Simulation summary

With LDA, we obtain for rutile niobium(IV) oxide (remark: doubtful: it includes the strain energy of another functional's geometry) a ΔE_f of -2.93 eV per atom. As measured, it has a formation enthalpy of -797 kJ/mol (rutile type). With AM05, we obtain for Li2InICl2 (I-42m) a harmonic average of the effective mass of holes over crystal directions of 1.233 m₀. Calculations on Nb3HfO8 (Pmmm) (uniaxially strained by +1% along [100]) with r2SCAN yield an a-axis length of 3.051 Å, a lattice parameter b of 6.843 Å, a c-axis lattice parameter of 6.915 Å, a mass per unit volume of 6.731 g/cm3, a mean nearest-neighbour (NN) spacing of 2.032 Å and a minimum distance from Hf to its nearest neighbors of 2.058 Å. Calculations on GaNbO4 (P1) (P1 order with 65% unlike pairs) with revTPSS (remark: doubtful: it includes the strain energy of another functional's geometry) yield a total energy with respect to the C2/m-ordered phase of 70.55 meV per atom. With r²SCAN+rVV10, we obtain for palladium diselenide (PdSe2) (P2_1/c) (-3% (010) biaxial strain, out-of-plane dimension fixed) an elastic strain energy of 16.96 meV per atom and an average in-plane stress (σ_xx + σ_yy)/2 (tensile > 0) of -4.350 GPa. Calculations on Rh3Ni3Cu2Al8 (P4/mmm) with PBEsol yield an atomic volume of 12.6 Å3/atom. With HSE03, we obtain for Ti2Rh2Co2ZnAl (P-4m2) a theoretical band-gap energy of 0.00 eV. Calculations on L12 Cu3Ag (Pm-3m) with r²SCAN-L yield an electronic density of states near the Fermi level (within about 0.2 eV) of 0.311 states/eV per atom. With HSE06, we obtain for ordered Cd0.4Zn0.6S0.2Te0.8 (R3m) (+4.5% [1-100]/[11-20] shear strain) a theoretical minimum direct energy gap of 1.006 eV, an elastic strain energy of 3.021 meV per atom and a shear stress component of 0.791 GPa. With MACE-MPA-0 (machine-learned potential), we obtain for In3SiCP2N (Pm) (remark: without LO-TO splitting) an ω_max(Γ) of 459 cm⁻¹. Calculations on Sc4C3P (R-3m) with r2SCAN yield a mass per unit volume of 3.609 g/cm3, a mean nearest-neighbour (NN) spacing of 2.362 Å, an a-axis length of 3.320 Å, a c-axis lattice parameter of 35.69 Å and a mean first-shell distance ⟨R⟩ for the Sc site of 2.330 Å. Calculations on W5Co2Ni5 (C2/m) with PBEsol+DMFT yield a theoretical band-gap energy of 0.00 eV. Calculations on Ta4IrRhCo2 (Amm2) with HSE06 yield an electronic density of states near the Fermi level (within about 0.2 eV) of 0.588 states/eV per atom. Calculations on La3NdTe4Cl4 (Fmm2) with PBEsol yield a largest atomic spin magnetic moment of 3.020 Bohr magnetons. With PBEsol, we obtain for Cr3AgS8 (C2/m) an electronic density of states near the Fermi level (within about 0.4 eV) of 0.413 states/eV per atom, a spin polarization near the Fermi level of 13.39 % and a largest atomic spin magnetic moment of 2.519 Bohr magnetons. Calculations on CaLaGdCu6 (P-6m2) with PBEsol yield a magnetic moment of 0.81 μB/atom.